Computed values

With PBE0-D3(BJ)//ωB97X-D3(BJ), we obtain for the gas-phase ion-pair formation e⁻ + SnMe3(SiCl3) → SnMe2(SiCl3)⁺ + CH3⁻ + e⁻ (remark: not checked against measurements) a minimum energy thermochemically required for the reaction at 0 K of 9.68 eV.
Calculations on a Si vacancy near the interface of SiO2 on 4H-SiC(11-20) (4H-SiC side of interface 2, depth 6.8 Å, site with 4 C neighbors) with HSE (remark: one site in one model; the defect moves or rebonds away from this site) yield a total spin moment in charge state +1 of 1 μB, a minimum C–C distance across the vacancy (q = +1) of 1.56 Å and a largest local magnetic moment by Hirshfeld analysis, on C, charge state +1 of 0.47 μB.
With rev-vdW-DF2, we obtain for an isolated copper adatom on TiN(111) with NH groups filling all nitrogen sites of the next growth layer (remark: the same calculation in r2SCAN+rVV10 missed its lab check on metal adatoms; an idealized termination) an adsorption energy relative to the free atom (negative = bound) of -1.785 eV.
Calculations on carbon replacing silicon in beta-silicon nitride (BTE-RTA, T = 300 K, off-centre C with q = -2, n_def = 1 × 10^20 cm^-3, phonon–electron scattering omitted) with r2SCAN + T-matrix and Boltzmann transport (remark: this method missed its lab check on dopants that give free carriers; the defect's scattering is probably a little low; this method makes the pure crystal's conductivity far too high) yield a phonon frequency at 50% cumulative lattice thermal conductivity of 3.4 THz and a cutoff phonon mean free path for 50% accumulation of κ_lat of 420 nm.
Calculations on one H2O molecule in OSG (SiCOH) with a Si-CH2-Si to Si-O-Si ratio of 1:3 (Si32C16O48H32 cell) (at the diffusion bottleneck of one model cell, within a ring of 9 silicon, 3 carbon and 6 oxygen atoms, centred 0.74 Å from the nearest atom of the undistorted glass, with a closest contact of 1.85 Å between H and H) with PBE0-D3(BJ) on r2SCAN+rVV10 geometries (remark: not checked against measurements; the glass is a bond-switching model) yield a permeation energy barrier ΔE_perm (top of the easiest pathway through the glass, with the free gas as zero) of 0.47 eV and a diffusion activation energy ED (maximum along the most favourable pathway through the glass, measured from the most stable site) of 1.00 eV.
With one-shot HSE06 on r2SCAN+rVV10 orbitals and geometries, we obtain for an isolated slab with 5 metal-atom layers built from bulk antipolar Pbca HfO2 in the (211) orientation (planes indexed in a 10.0 × 5.2 × 5.0 Å lattice, strained by -1.5% along both in-plane axes, bare surfaces) (remark: not checked against measurements; the k-mesh can miss a band edge) an E_vac − E_CBM(bulk) averaged over both faces of 2.38 eV.
Calculations on the gas-phase dissociative electron attachment e⁻ + Ti(SiH3)(OMe)3 → Ti(OMe)3 + SiH3⁻ with r2SCAN-D4//ωB97X-D3(BJ) (remark: not checked against measurements) yield a minimum energy thermochemically required for the reaction at 0 K of 0.83 eV.
With PBE0-D3(BJ)//ωB97X-D3(BJ), we obtain for the gas-phase dissociative electron attachment e⁻ + InH(OMe)2 → In(OMe)2 + H⁻ (remark: not checked against measurements) a minimum energy thermochemically required for the reaction at 0 K of 2.12 eV.
Calculations on an isolated neutral Lu–Ir atom pair (lowest electronic state found, head-on collision, vs. center-of-mass energy) with scalar-relativistic MP2 (remark: not checked against measurements; lacks spin-orbit coupling, which matters here; less sure, as one determinant describes the pair poorly; far from CCSD(T), as second order isn't enough) yield a r_min at 10 eV of 1.546 Å and a r_min at 30 eV of 1.401 Å.
Calculations on the reaction RuCp2(g) → Ru(s) + 5 C2H2(g) with ωB97M-V with measured sublimation enthalpies (remark: this method missed its lab check) yield a reaction enthalpy ΔH at T = 298 K of 9.63 eV.
Calculations on tin substituting for gallium together with added hydrogen near the amorphous Al2O3/amorphous InGa3Zn2O8 interface (6.3 angstroms inside the InGa3Zn2O8 (amorphous) from interface 1) with HSE (remark: one site in one model; includes a wider rearrangement of the stack; its depth differs with its charge; not checked against measurements) yield a binding energy of H relative to a free H atom (positive if bound), Fermi level at the VBM of amorphous InGa3Zn2O8 of 5.71 eV, a binding energy of H relative to a free H atom (positive if bound), Fermi level at midgap of amorphous InGa3Zn2O8 of 4.28 eV and an Eb(H) at EF = EC of a-InGa3Zn2O8 (vs. free H atom, Eb > 0 means bound) of 2.85 eV.
Calculations on an O atom (bonded to 3 In and 1 Zn; 2.49 Å from the defect) at interstitial H (charge -1; as a hydroxyl; nearest metals Zn at 2.3 Å, In at 2.5 Å, In at 2.6 Å, In at 2.8 Å and In at 2.8 Å) in amorphous In-Zn oxide (In:Zn = 1:1) with LAK on r2SCAN geometries (remark: such values missed their lab check; a learned potential made the glass; metals trap two of the electrons, and in HSE06 such forms are almost never as stable as charge +1; includes a lasting rearrangement of the glass) yield a nuclear quadrupole coupling constant C_Q of ¹⁷O of -1.48 MHz.
Calculations on diffusion of the Si self-interstitial along the Σ9 (221)[1-10] symmetric tilt grain boundary in fluorite CoSi2 with RPBE (remark: not checked against measurements; a path might leave an antisite behind) yield an energy barrier to migration along [11-4] of 1.44 eV.
Calculations on the elementary step CH2CH* → CH2* + CH* on RhAl(110) with mixed Al/Rh termination with harmonic transition-state theory on rev-vdW-DF2 (remark: this method missed its lab check on barriers; the saddle has no imaginary mode on a rigid slab) yield a decadic logarithm of the forward rate coefficient in s⁻¹ at 200 °C of -3.0, a decadic logarithm of the forward rate coefficient in s⁻¹ at 300 °C of -0.2, a decadic logarithm of the forward rate coefficient in s⁻¹ at 400 °C of 1.9 and a log10(k_rev/s⁻¹) at 300 °C, per site at unit coverages of 7.9.
Calculations on a fluorine substitutional in silicon-I (neutral charge state, 1 unpaired electron, off-site F, resembling a vacancy–interstitial pair) with GGA-PBEsol (remark: rough, as its spin state depends on the k-points; rough, as an atom is too loosely held to be harmonic) yield an on-site spring constant k_min of fluorine in the most compliant direction of 1.0 eV/Å², an on-site force constant of F along the intermediate principal axis of 1.5 eV/Å² and a largest eigenvalue of the on-site force-constant matrix of F of 21.6 eV/Å².
Calculations on the aqueous cleavage of the Si-O bond of Si(OH)3-OHf(OH)3 (a cluster model of a silicate of Hf) by water (3 further explicit waters, in pure water, associative path) with ωB97M-V/SMD//B3LYP-D4 (remark: this method missed its lab check; the metal has fewer neighbors than in many solids, so may react far more easily than its film; the metal may hold too few waters; forms with a further bridge, which can be much lower, were left out) yield a ΔE‡_elec(gas) contribution to ΔG‡ (25 °C) of 70.6 kJ mol⁻¹, a contribution of implicit solvation to the free energy of activation at 25 °C of 4.6 kJ mol⁻¹, a zero-point energy contribution to the Gibbs free energy of activation at 25 °C of -5.5 kJ mol⁻¹, a thermal enthalpy component of the free energy barrier at 25 °C of -4.4 kJ mol⁻¹ and an entropic contribution (−TΔS‡) to the Gibbs free energy of activation at 25 °C of 9.5 kJ mol⁻¹.